First-principles data

crystal; space group; case; functional; remark; E_form [eV]
HgSnAs₂; I4̄2d, No. 122; neutral Hg antisite on the As site (Hg_{As}), 32-atom cell, from the pure elements; HSE06 hybrid DFT; doubtful: it includes the strain energy of another functional's geometry; 1.19
InAl₅Sb₆; P3m1, No. 156; neutral vacant Sb site (Va_{Sb}) (site 4 of 6), 48-atom cell, from the pure elements; PET-OMat-S (machine-learned potential); -; 3.22
CaZn11; I41/amd; neutral Zn vacancy (site 1 of 3), 24-atom cell, Ca-rich; r²SCAN+D3(BJ)-ATM; -; 0.60
ordered ZnS₀.₅Te₀.₅; Cm, No. 8; neutral H at an interstitial site (Hᵢ), 36-atom cell, from the pure elements; HSE06 hybrid DFT; doubtful: it includes the strain energy of another functional's geometry; 2.20
TiPtS₃Se; Cm, No. 8; neutral vacant Pt site (Va_{Pt}), 36-atom cell, from the pure elements; PET-OMat-S (machine-learned potential); doubtful: it includes the strain energy of another functional's geometry; 2.81
Mo₃RuFe₈; P3m1, No. 156; neutral vacant Mo site (Va_{Mo}) (next to 12 Fe, 1 Mo and 3 Ru), 36-atom cell, from the pure elements; DFT (PBEsol); doubtful: the cells may be in different spin or electronic states, so their differences needn't come from the stated change; 4.11
MgPt₂Zn₂Ga₂; R3̄m, No. 166; neutral Mg antisite on the Ga site (Mg_{Ga}), 28-atom cell, from the pure elements; HSE06 hybrid DFT; doubtful: it includes the strain energy of another functional's geometry; 0.01
Y₄AgSeS₂; P2/m, No. 10; neutral Se antisite on the S site (Se_{S}) (site 1 of 2), 32-atom cell, from the pure elements; DFT-LDA; doubtful: it includes the strain energy of another functional's geometry; 0.55